Calculated properties

At the r2SCAN level, hexagonal ScOsGe (P-62m) shows a calculated density of 10.61 g/cm^3, an E_hull (compound itself excluded from the hull) of -60 meV/atom, a cohesive energy per atom of 6.04 eV/atom and a D(E_F) of 0.25 per eV per atom. According to r2SCAN+D4, CuHg2BS4 (I-42m) has a calculated density of 6.52 g/cm^3 and an E_hull (compound itself excluded from the hull) of 80 meV/atom. According to r2SCAN, Rb2AgVS4 (Fddd) has a calculated density of 3.33 g/cm^3, an E_hull (compound itself excluded from the hull) of -30 meV/atom and a cohesive energy per atom of 3.74 eV/atom. According to r2SCAN, Y4Ir7Si6 (Im-3m) has a calculated density of 11.03 g/cm^3, an E_hull (compound itself excluded from the hull) of 63 meV/atom, a cohesive energy per atom of 6.64 eV/atom and a D(E_F) of 0.37 per eV per atom. According to r2SCAN+rVV10, tetragonal Os2Al3 (I4/mmm) has a calculated density of 11.28 g/cm^3, an E_hull (compound itself excluded from the hull) of 17 meV/atom, a cohesive energy per atom of 6.22 eV/atom and a D(E_F) of 0.30 per eV per atom. According to r2SCAN, trigonal Ba2Ta3O9 (P-3m1) has a calculated density of 8.16 g/cm^3, an E_hull (compound itself excluded from the hull) of 31 meV/atom, a cohesive energy per atom of 7.04 eV/atom and a D(E_F) of 0.18 per eV per atom. According to PBEsol, orthorhombic Pb3CrO6 (Cmc21) has a calculated density of 7.53 g/cm^3 and an E_hull (compound itself excluded from the hull) of 9 meV/atom. At the r2SCAN level, trigonal PdTe5 (P-3m1) shows a calculated density of 7.19 g/cm^3, an E_hull (compound itself excluded from the hull) of 67 meV/atom, a cohesive energy per atom of 2.68 eV/atom and a D(E_F) of 0.39 per eV per atom. At the r2SCAN level, orthorhombic MgB2O4 (Pbcn) shows a calculated density of 2.69 g/cm^3, an E_hull (compound itself excluded from the hull) of 69 meV/atom and a cohesive energy per atom of 6.33 eV/atom. According to r2SCAN, La2FeO6 (P-1) has a calculated density of 5.34 g/cm^3 and a cohesive energy per atom of 5.88 eV/atom. According to r2SCAN+rVV10, orthorhombic BaCd (Cmcm) has a calculated density of 5.31 g/cm^3, an E_hull (compound itself excluded from the hull) of 36 meV/atom, a cohesive energy per atom of 2.08 eV/atom and a D(E_F) of 0.82 per eV per atom. According to r2SCAN, rhombohedral LiFe6Ge4 (R-3m) has a calculated density of 7.27 g/cm^3, an E_hull (compound itself excluded from the hull) of 0 meV/atom, a cohesive energy per atom of 4.21 eV/atom and a D(E_F) of 0.34 per eV per atom. Measurements on LiFe6Ge4 (monoclinic, C2/m) find a density of 7.1 g/cm³ (directly measured, not X-ray density). At the r2SCAN level, orthorhombic Y2In3 (Fdd2) shows a calculated density of 6.63 g/cm^3, an E_hull (compound itself excluded from the hull) of 19 meV/atom, a cohesive energy per atom of 3.69 eV/atom and a D(E_F) of 0.67 per eV per atom. At the PBEsol level, NaCl-type YTe shows a calculated density of 6.40 g/cm^3, an E_hull (compound itself excluded from the hull) of 38 meV/atom and a D(E_F) of 0.57 per eV per atom. At the r2SCAN level, Mn3O5(OH) (Pnma) shows a calculated density of 4.64 g/cm^3, an E_hull (compound itself excluded from the hull) of 9 meV/atom and a cohesive energy per atom of 4.79 eV/atom. According to r2SCAN, tetragonal CoZnGa (P4/nmm) has a calculated density of 8.47 g/cm^3, an E_hull (compound itself excluded from the hull) of 116 meV/atom, a cohesive energy per atom of 3.04 eV/atom and a D(E_F) of 0.39 per eV per atom. According to PBEsol, Sc5Bi2 (Pnma) has a calculated density of 6.18 g/cm^3, an E_hull (compound itself excluded from the hull) of 212 meV/atom and a D(E_F) of 0.97 per eV per atom. According to r2SCAN+rVV10, SmB6O8[B(OH)3](OH)5 (P-1) has a calculated density of 2.85 g/cm^3 and an E_hull (compound itself excluded from the hull) of -5 meV/atom. At the r2SCAN+rVV10 level, tetragonal MgRhBi (P42/mnm) shows a calculated density of 8.98 g/cm^3, an E_hull (compound itself excluded from the hull) of 58 meV/atom, a cohesive energy per atom of 3.71 eV/atom and a D(E_F) of 0.39 per eV per atom. At the r2SCAN level, Y3GeO7 (C2221) shows a calculated density of 5.41 g/cm^3, an E_hull (compound itself excluded from the hull) of 92 meV/atom and a cohesive energy per atom of 6.38 eV/atom. According to r2SCAN, tetragonal PbLaO (P4/nmm) has a calculated density of 8.26 g/cm^3, an E_hull (compound itself excluded from the hull) of -48 meV/atom, a cohesive energy per atom of 5.54 eV/atom and a D(E_F) of 0.21 per eV per atom. According to r2SCAN, tetragonal Ba2AgInO4 (P4/mbm) has a calculated density of 6.28 g/cm^3, an E_hull (compound itself excluded from the hull) of 14 meV/atom and a cohesive energy per atom of 4.65 eV/atom. At the r2SCAN level, ZrNiSn half-Heusler shows a calculated density of 7.81 g/cm^3, an E_hull (compound itself excluded from the hull) of -204 meV/atom and a cohesive energy per atom of 5.29 eV/atom. Experimentally, it has a density of 7.81 g/cm³ (MgAgAs type, X-ray density, X-ray powder diffraction). According to r2SCAN+rVV10, trigonal GeSiTe3 (P-31m) has a calculated density of 5.54 g/cm^3, an E_hull (compound itself excluded from the hull) of 10 meV/atom, a cohesive energy per atom of 3.34 eV/atom and a D(E_F) of 0.46 per eV per atom. According to rev-vdW-DF2, rhombohedral Bi2SeS2 (R-3m) has a calculated density of 6.85 g/cm^3 and an E_hull (compound itself excluded from the hull) of 35 meV/atom. According to r2SCAN, chalcopyrite BeSiP2 has a calculated density of 2.46 g/cm^3, an E_hull (compound itself excluded from the hull) of -153 meV/atom and a cohesive energy per atom of 4.26 eV/atom. According to r2SCAN, orthorhombic MoRu2 (Cmcm) has a calculated density of 11.63 g/cm^3, an E_hull (compound itself excluded from the hull) of 79 meV/atom, a cohesive energy per atom of 6.04 eV/atom and a D(E_F) of 0.95 per eV per atom. According to r2SCAN, tetragonal KPtIn6 (P4/mmm) has a calculated density of 7.23 g/cm^3, an E_hull (compound itself excluded from the hull) of 24 meV/atom, a cohesive energy per atom of 2.98 eV/atom and a D(E_F) of 0.33 per eV per atom. According to r2SCAN+rVV10, SnS2 (Pa-3) has a calculated density of 4.85 g/cm^3, an E_hull (compound itself excluded from the hull) of 233 meV/atom, a cohesive energy per atom of 3.49 eV/atom and a D(E_F) of 0.04 per eV per atom. When SnS2 (P-3m1) is measured, the cohesive energy is 3.49 eV per atom (heats of formation). When SnS2 (berndtite, P-3m1) is measured, the density is 4.5 g/cm³ (synthetic). According to r2SCAN+rVV10, monoclinic AgMgGaSe3 (Cm) has a calculated density of 4.84 g/cm^3, an E_hull (compound itself excluded from the hull) of 37 meV/atom and a cohesive energy per atom of 3.48 eV/atom. According to r2SCAN, AlB2-type MgB2 has a calculated density of 2.66 g/cm^3, an E_hull (compound itself excluded from the hull) of -29 meV/atom, a cohesive energy per atom of 4.88 eV/atom and a D(E_F) of 0.22 per eV per atom. Experimentally, it has a density of 2.63 g/cm³ (hexagonal, theoretical density from lattice) and a cohesive energy of 323.3 kcal/mol (derived from formation enthalpy at 298 K). At the r2SCAN+rVV10 level, cubic Sr4GeAs4 (P-43n) shows a calculated density of 4.59 g/cm^3, an E_hull (compound itself excluded from the hull) of -30 meV/atom and a cohesive energy per atom of 3.87 eV/atom.